Simulation summary

| Compound | System | Method | Remark | Result |
|---|---|---|---|---|
| adsorbed GeH4 on fluorinated monoclinic-phase HfO2(001) with a bridging F density of 7.6 nm⁻² | molecular adsorption, coverage 0.95 nm⁻² | r²SCAN+rVV10 | one of several forms of this termination; the surface is metastable, as it has a lower form | adsorbate charge state from Bader charge analysis (net charge, electron gain negative) 0.07 e; VL shift upon adsorption -0.46 eV |
| Ti(NEt2)4 adsorbed on bare C54-TiSi2(001) | molecular adsorption, coverage 0.64 nm⁻² | r²SCAN+rVV10 | the thin slab distorts; the surface is metastable, as it has a lower form | adsorbate charge state from Bader charge analysis (net charge, electron gain negative) -0.20 e; change in surface work function due to the adsorbate -0.78 eV |
| BF adsorbed on the Rh (211) facet | - | rev-vdW-DF2 | - | sum of net atomic Bader charges over the adsorbate 0.06 e; ΔWF on adsorption, 1.07 nm² per adsorbate 0.18 eV; highest adsorbate normal-mode frequency (harmonic approximation) 1135 1/cm |
| H2S on free-standing single-layer h-BN | molecular adsorption, coverage 0.74 nm⁻² | r²SCAN+rVV10 | - | adsorbate charge state from Bader charge analysis (net charge, electron gain negative) 0.00 e; VL shift upon adsorption -0.09 eV |
| acetic acid adsorbed on bare Pt(111) | coverage 0.94 per nm², intact | r²SCAN+rVV10 | - | adsorbate charge state from Bader charge analysis (net charge, electron gain negative) 0.08 e; change in surface work function due to the adsorbate -1.12 eV |
| cyclo[C(CH3)(SiI2)CHCHCHCH]/PtSi(011), Si-terminated (axes b < a < c) | - | rev-vdW-DF2 | - | sum of net atomic Bader charges over the adsorbate -0.80 e; ΔWF on adsorption, 1.58 nm² per adsorbate -0.50 eV; highest adsorbate normal-mode frequency (harmonic approximation) 3100 1/cm |
| ZrCl4 adsorbed on Ru(0001), with a quarter layer of O in hcp hollows (2×2) | coverage 0.99 per nm², intact | r²SCAN+rVV10 | - | adsorbate charge state from Bader charge analysis (net charge, electron gain negative) -0.04 e; change in surface work function due to the adsorbate 0.17 eV |
| Sn(NMe2)4 adsorbed on β-Si3N4(0001) with 6.0 OH and 6.0 NH per nm² | molecular adsorption, coverage 0.67 nm⁻² | r²SCAN+rVV10 | the surface is metastable, as it has a lower form | adsorbate charge state from Bader charge analysis (net charge, electron gain negative) 0.18 e; VL shift upon adsorption -1.36 eV |